Calculated properties

hcp Ca(0001) slab, 9.6 Å thick / MEAM (force field) / surface energy: 0.4 J/m²
Sb4AsTe7 (P-3m1), Ge_{As}, 1 of 4 replaced / r2SCAN+D3(BJ) (remark: doubtful) / density of states within about 0.4 eV of the Fermi level: 0.321 states/eV per atom
La5IrGa2 (Pbam) / DFT (r2SCAN) / lattice constant a: 8.124 Å / lattice constant b: 12.28 Å / lattice constant c: 4.782 Å
Ta2CrS5Se (Cm), Bi substituting for Se, 1 in 4 / DFT (r2SCAN) / density of states within about 0.4 eV of the Fermi level: 0.288 states/eV per atom / net spin moment of the cell: 7.01 μB / largest spin moment on one atom: 2.483 μB
Ta2MoS5Se, 2D sheet / DFT (PBEsol) / density of states within about 0.4 eV of the Fermi level: 0.571 states/eV per atom
W2HfTiSi2Ge6 (C2) / revTPSS / density of states within about 0.4 eV of the Fermi level: 0.416 states/eV per atom
LaSnSe(100) slab (P4/nmm), 12.5 Å thick / hybrid DFT (HSE06) (remark: doubtful: it includes the strain energy of another functional's geometry) / surface energy: 0.9 J/m²
Ir2As2TeSe (P2_1) / vdW-DF2 / volume: 22 Å³ per atom
HfZr2PtTe8 (P3m1), Bi_{Te} (site 3 of 8), 1 of 32 replaced / HSE06+D3(BJ) / substitution energy: 1.7 eV
Pd7GaAs2Te2 (I4/mmm) / DFT (r2SCAN) / density of states within about 0.4 eV of the Fermi level: 0.323 states/eV per atom
TiNbSb (I4mm) / DFT (PBEsol) / elastic Debye temperature: 406.4 K
PuBi (Fm-3m) / DFT (LDA) (remark: not the ground state; doubtful: it includes the strain energy of another functional's geometry) / formation energy: -0.2 eV per atom; vs lab value: formation enthalpy = -117 kJ/mol (298 K)